{"compound": "BaCaCuO3", "space_group": "C2/m", "method": "r²SCAN", "volume [Å³/atom]": 14.6}
{"compound": "K2CuFeCl6 (potassium copper iron chloride)", "space_group": "#225", "method": "HSE", "calculated band gap [eV]": 1.61}
{"compound": "BaRhSb (barium rhodium antimonide)", "space_group": "#198", "system": "Mössbauer hyperfine parameters of 121Sb", "method": "r2SCAN+rVV10", "δIS (Sb, rel. to InSb) [mm/s]": 1.41, "signed quadrupole coupling constant (QCC) of Sb [mm/s]": -6.19, "electric field gradient Vzz at Sb [×10²¹ V/m²]": 14.1, "antimony electric field gradient (EFG) asymmetry parameter": 0.00}
{"compound": "K2MgNp2S6 (potassium magnesium neptunium sulfide)", "space_group": "#12", "method": "r2SCAN+rVV10", "ΔEf [eV per atom]": -1.75}
{"compound": "CaMg3Pd intermetallic", "space_group": "#65", "method": "r²SCAN", "elastic tensor component C44 [GPa]": 34.2, "elastic tensor component C55 [GPa]": 33.9, "elastic tensor component C66 [GPa]": 18.6}
{"compound": "LaPdAl4Ge2 (lanthanum palladium aluminum germanide)", "space_group": "#166", "method": "r²SCAN", "reflectivity at 450 nm [%]": 51, "reflectivity at 550 nm [%]": 53, "reflectivity at 633 nm [%]": 53, "reflectivity at 650 nm [%]": 52}
{"compound": "AuGaS2 (gold gallium sulfide)", "space_group": "#9", "method": "r²SCAN", "ΔEf [eV per atom]": -0.52}
{"compound": "Rb2PuSbTe4", "space_group": "#10", "method": "r2SCAN+rVV10", "Bader volume averaged over Rb sites [Å³]": 30.1, "Bader volume averaged over Pu sites [Å³]": 23.6, "Bader volume averaged over Sb sites [Å³]": 25.9, "Bader volume averaged over Te sites [Å³]": 48.3}
{"compound": "Rb2ThPuSe4", "space_group": "P2/m", "method": "r2SCAN+rVV10", "N(EF) [per eV per atom]": 0.33}
{"compound": "Na2PtO3 (sodium platinum oxide)", "space_group": "#70", "method": "r2SCAN shifted to the HSE06 gap", "direct-transition absorption onset at α = 1 × 10⁴ cm⁻¹ [eV]": 3.37, "calculated energy difference ΔE (absorption onset minus band gap) [eV]": 0.09, "direct-transition absorption onset at α = 10 × 10⁴ cm⁻¹ [eV]": 3.60, "589 nm absorption coefficient due to k-conserving transitions [per μm]": 0.00, "ideal solar cell efficiency η (thickness L = 0.5 μm, direct absorption) [%]": 1.8}
{"compound": "Ga2GeBi", "space_group": "I-42d", "method": "r2SCAN+rVV10", "D(EF) with spin-orbit interaction [per eV per atom]": 0.41}
{"compound": "BaCu2CoSe4 (barium copper cobalt selenide)", "space_group": "#40", "method": "r²SCAN", "average Bader charge of Ba [e]": 1.48, "average Bader charge of Cu [e]": 0.44, "average Bader charge of Co [e]": 0.72, "average Bader charge of Se [e]": -0.77}